Computed values

Task: estimate the RPBE//rev-vdW-DF2 result for the reaction CH4* → CH3* + H* on Rh(211) precovered with 7.5 CH3 per nm² (1.07 nm² cell) (remark: not checked against measurements).
Answer: energy of reaction with all species adsorbed separately 1.77 eV

Q: What does r2SCAN+rVV10//rev-vdW-DF2 give for the reaction Ir(hfac)(CO)2* + H* → Ir(CO)2* + Hhfac* on Ir(100) (Hhfac: hexafluoroacetylacetone (enol), hfac: hexafluoroacetylacetonate) (remark: this method puts whole depositions too far uphill)?
A: The energy of reaction with all species adsorbed separately is -0.59 eV.

Q: What does optB88-vdW//rev-vdW-DF2 give for the Al(CH3)2Cl–Br bond-breaking step Al(CH3)2BrCl* → Al(CH3)2Cl* + Br* on Al-terminated D023-ZrAl3(110) (remark: this method puts whole depositions too far uphill)?
A: The energy of reaction with all species adsorbed separately is -0.34 eV.